| crystal | space group | case | theory | result |
|---|---|---|---|---|
| ZnGa₂GeO₆ | P3̄m1, #164 | Se on the O site (next to 3 Ga), on 1 of 24 sublattice sites | r2SCAN | lattice parameter along the a axis 3.037 Å; mean dopant-site bond length (CN = 3) 2.367 Å; change in cell volume per atom 11.32 % |
| TmIr2 | Fd-3m | neutral Tm vacancy, 24-atom cell, Ir-rich | PET-OMat-S (machine-learned potential) | formation energy E_f 1.15 eV |